DFT results

1. OH-terminated amorphous InGaZnO4 (6.9 OH nm⁻²), surface Ga atom (bonded to 3 O, and to C of the adsorbate; 2.2 Å below the adsorbate-free surface's top heavy atom) beside intact adsorbed CO, surface concentration Γ = 0.86 nm⁻²: HSE06 ΔSCF on r²SCAN+rVV10 geometries (remark: its lab check passed, but had no case like this; one small patch, and a learned potential made the glass; the surface is metastable, as it has a lower form; at best metastable, as a reacted form is lower; a bond of the surface opens) core-level Ga 2p3/2 binding-energy shift (relative to the substrate's own line) 0.30 eV